First-principles data

crystal  space group  theory  result
TiRhCuZn  F-43m  r2SCAN  interband ε2 (0.5 eV) 83; interband ε2 (0.75 eV) 37; interband ε2 (1 eV) 18; interband ε2 (1.25 eV) 12; interband ε2 (1.5 eV) 26; interband ε2 (2 eV) 23
C16H18O4  P21/c  r²SCAN+rVV10 shifted to the HSE06 gap  onset of direct absorption at 1 per μm 4.40 eV; calculated onset above band gap 0.00 eV; onset of direct absorption at 10 per μm 4.58 eV; direct absorption at 589 nm 0.00 per μm; efficiency of an ideal solar cell 0.5 μm thick by direct absorption 0.0 %
orthorhombic Fe3Pt4Zn  Pmmm  r2SCAN  mean Bader basin volume (Fe) 9.9 Å³; mean Bader basin volume (Pt) 18.1 Å³; mean Bader basin volume (Zn) 10.2 Å³
orthorhombic Ba2CuO8PtY2  Pnma  r2SCAN  distance to the next valence band of its spin 0.00 eV